Q: What does transition-state theory with Eckart tunneling on PBE0-D3(BJ)//ωB97X-D3(BJ) give for the gas-phase ligand exchange W((CH3)3CN)2(N(CH3)2)2 + Si2H6 → WH((CH3)3CN)2(N(CH3)2) + CH3N(CH3)SiH2SiH3 (remark: not checked against measurements)?
A: The common logarithm of the high-pressure limiting rate coefficient in cm³ molecule⁻¹ s⁻¹ at 100 °C is -21.7, the common logarithm of the high-pressure limiting rate coefficient in cm³ molecule⁻¹ s⁻¹ at 200 °C is -20.6, the common logarithm of the high-pressure limiting rate coefficient in cm³ molecule⁻¹ s⁻¹ at 300 °C is -19.8 and the common logarithm of the high-pressure limiting rate coefficient in cm³ molecule⁻¹ s⁻¹ at 400 °C is -19.3.

Q: What does transition-state theory with Eckart tunneling on r²SCAN-D4//ωB97X-D3(BJ) give for gas-phase ligand exchange between SnCl4 and Ga(CH3)3 to form Sn(CH3)Cl3 and Ga(CH3)2Cl (remark: not checked against measurements)?
A: The common logarithm of the high-pressure limiting rate coefficient in cm³ molecule⁻¹ s⁻¹ at 100 °C is -16.9, the common logarithm of the high-pressure limiting rate coefficient in cm³ molecule⁻¹ s⁻¹ at 200 °C is -16.5, the common logarithm of the high-pressure limiting rate coefficient in cm³ molecule⁻¹ s⁻¹ at 300 °C is -16.1 and the common logarithm of the high-pressure limiting rate coefficient in cm³ molecule⁻¹ s⁻¹ at 400 °C is -15.9.